{"formula": "BeSnP2", "sg": "P-4m2", "xc": "an optimally tuned hybrid (PBE-based, with a spin-orbit correction)", "computed difference between the minimum direct gap and the fundamental gap with the optimally tuned hybrid functional [eV]": 0.86}
{"formula": "ordered Ba0.5Ca0.5O", "sg": "Pnma", "xc": "r2SCAN0", "formation energy per atom [eV per atom]": -2.92}
{"formula": "tristrontium silicate (Sr3SiO5)", "sg": "I4/mcm", "xc": "r2SCAN", "G-modulus [GPa]": 57, "Young's modulus E [GPa]": 143}
{"formula": "TaFe2Be3", "sg": "P6/mmm", "xc": "PBEsol", "formation energy per atom [eV per atom]": -0.15}
{"formula": "Ba4Cu5Ag", "sg": "Amm2", "xc": "r2SCAN", "calculated density [g cm⁻³]": 5.40, "decomposition energy ΔE_d (compound minus competing phases) [meV/atom]": 54, "cohesive energy per atom [eV per atom]": 3.07, "DOS(E_F) [per eV per atom]": 0.65}
{"formula": "KMg2(BF4)F4", "sg": "P2_1/m", "xc": "r2SCAN", "B_0 [GPa]": 36}
{"formula": "PdSn2(110) surface", "sg": "I4/mcm", "xc": "r2SCAN", "work function φ [eV]": 4.35}
{"formula": "MgZnInIrTeO8", "sg": "P21", "xc": "HSE06", "V/N [Å³ per atom]": 12.0}
{"formula": "Nb3WIr2Pt6(10-1) surface", "sg": "C2", "xc": "r2SCAN", "surface formation energy [J m⁻²]": 2.16}
{"formula": "vanadium dioxide (VO2)", "sg": "Imma", "xc": "r2SCAN+U", "calculated density [g cm⁻³]": 4.17, "decomposition energy ΔE_d (compound minus competing phases) [meV/atom]": 31, "DOS(E_F) [per eV per atom]": 0.04, "observed": "VO2 (P21/c): density 4.65 g/cm³"}
{"formula": "Ni2InRuO6", "sg": "R3", "xc": "r2SCAN", "maximum magnetic moment on an individual atom [μ_B]": 1.50, "μ_0M_s [T]": 0.11}
{"formula": "magnesium heptaboride (MgB7)", "sg": "Imma", "xc": "r2SCAN", "elongation ratio of the Wulff shape": 1.11, "equilibrium morphology flatness": 1.24, "Wulff-averaged surface energy [J m⁻²]": 2.54, "E_f of a 5 nm nanoparticle [eV per atom]": 0.004}
{"formula": "TaPd10Cu4", "sg": "I4/m", "xc": "r2SCAN", "calculated density [g cm⁻³]": 11.69, "decomposition energy ΔE_d (compound minus competing phases) [meV/atom]": 9, "cohesive energy per atom [eV per atom]": 4.54, "DOS(E_F) [per eV per atom]": 0.36}
{"formula": "strontium indium sulfide (SrIn2S4)", "sg": "Pnma", "xc": "HSE06", "computed bandgap energy [eV]": 2.39}
{"formula": "Mn3Os4Si(110) surface", "sg": "Im-3m", "case": "slab: large", "xc": "r2SCAN", "ΔE_N* (r2SCAN) [eV]": -1.28, "ΔE_O* (r2SCAN) [eV]": -0.89, "r²SCAN adsorption energy difference ΔE_N* − ΔE_O* [eV]": -0.39}
{"formula": "Cd2RuCl6(100) surface", "sg": "Pnnm", "xc": "r2SCAN+rVV10", "surface formation energy [J m⁻²]": 0.47}
{"formula": "Ca3PtO6(21-34) surface", "sg": "R-3", "xc": "r2SCAN", "work function φ [eV]": 4.87}
{"formula": "Cd3BeO4", "sg": "P-43n", "xc": "r2SCAN", "formation energy per atom [eV per atom]": -1.50}
{"formula": "IrCu2Zn(131) surface", "sg": "C2/m", "xc": "r2SCAN", "surface formation energy [J m⁻²]": 1.64}
{"formula": "K3Sr16Sm5SbAsS22", "sg": "P1", "xc": "HSE06", "remark": "4f levels left out", "computed bandgap energy [eV]": 1.88}
{"formula": "NaAlHfO4", "sg": "Pnma", "xc": "HSE06", "formation energy per atom [eV per atom]": -2.98}
{"formula": "Rb3Ca2SbO6", "sg": "C2/m", "xc": "r2SCAN", "V/N [Å³ per atom]": 16.2}
{"formula": "Ba3In2As4", "sg": "C2/c", "xc": "r2SCAN+rVV10", "G-modulus [GPa]": 22, "Young's modulus E [GPa]": 55}
{"formula": "Ru3IrSi4", "sg": "R3", "xc": "r2SCAN", "remark": "the magnetic order is undecided", "maximum magnetic moment on an individual atom [μ_B]": 0.24, "μ_0M_s [T]": 0.10, "absolute DOS spin polarization at E_F [%]": 40, "energy of the lowest non-ferromagnetic order relative to the ferromagnetic state [meV per magnetic atom]": 2}
{"formula": "NaCaSbO4", "sg": "Pbcn", "xc": "HSE06", "computed minimum direct energy gap [eV]": 4.44, "computed electronic band gap E_g with SOC included [eV]": 4.44}
{"formula": "NaReO3", "sg": "Pm-3m", "xc": "PBEsol", "magnetic moment [μ_B/atom]": 0.00}
{"formula": "Cs2AuH2(001) surface", "sg": "I4/mmm", "xc": "r2SCAN+rVV10", "work function φ [eV]": 2.22}
{"formula": "arsenic tritelluride (As2Te3)", "sg": "P-31c", "xc": "r2SCAN+rVV10", "formation energy per atom [eV per atom]": 0.02, "observed": "As2Te3 (C2/m): formation enthalpy -0.0781 eV/atom (298 K)"}
{"formula": "MgSnO3", "sg": "Ibca", "case": "no spin", "xc": "HSE06", "computed minimum direct energy gap [eV]": 4.01, "calculated density [g cm⁻³]": 5.56}
{"formula": "spinel MnRh2O4", "xc": "r2SCAN+U", "V/N [Å³ per atom]": 11.5}
{"formula": "Nb3F7", "sg": "Cmce", "xc": "HSE06", "computed minimum direct energy gap [eV]": 1.87, "computed electronic band gap E_g with SOC included [eV]": 1.84}
{"formula": "Hf4Co7Si4", "sg": "P-43m", "xc": "r2SCAN", "formation energy per atom [eV per atom]": -0.58}